Calculated properties

clean W(110) surface, reaction [C3H8N]* + Hf(NMe2)4 → NMe2* + [C3H8N]Hf(NMe2)3* (Hf(NMe2)4 = tetrakis(dimethylamido)hafnium) at a full inhibitor layer of trimethylamine (bound by NMe3 → C3H8N* + ½ H2; 3.4 per nm²), less one molecule per cell,, 1.48 nm² supercell, gas pressure 10 Pa by transition-state theory on r2SCAN+rVV10 (remark: not checked against measurements; an unconfirmed saddle; the product can fall back, so it assumes a further step that takes 1 s; with estimated vibrations) -> common logarithm of the net per-site reaction rate in s⁻¹ at 150 °C, competition from other reactions ignored -20.4, common logarithm of the net per-site reaction rate in s⁻¹ at 250 °C, competition from other reactions ignored -20.2, common logarithm of the net per-site reaction rate in s⁻¹ at 350 °C, competition from other reactions ignored -20.1
HF adsorbed at 0.6 nm⁻² on fluorinated bixbyite In2O3(111) bearing 3.4 bridge-bonded F per nm², reaction HF(g) → HF(surface, split or whole), periodic surface cell, 1.78 nm² in area by HSE06//r2SCAN+rVV10 (remark: not checked against measurements) -> ΔE_r averaged over coverage from 0 to this value -0.99 eV
Mo2IrB2 [Pnnm], r2SCAN structure, axes c < a < b by r²SCAN -> product of bulk resistivity and electron mean free path for current along a, with constant mean free path 18.8 ×10⁻¹⁶ Ω m², ρλ along the b axis at constant λ 11.4 ×10⁻¹⁶ Ω m², ρλ along the c axis at constant λ 16.9 ×10⁻¹⁶ Ω m², resistivity scaling figure of merit ρλ (constant-λ approximation, from orientation-averaged σ) 15.0 ×10⁻¹⁶ Ω m²
Al_Si defect 2.1 Å beneath the Sc-terminated (010) surface of ScSi, axes c < a < b by BEEF-vdW on rescaled rev-vdW-DF2 geometries (remark: the same calculation in rev-vdW-DF2 missed its lab check on pure metals; run without spin, though it may be magnetic; reference state: run without spin, though it may be magnetic) -> impurity segregation energy, E(this site) − E(same site type 5.4 Å deep) -0.11 eV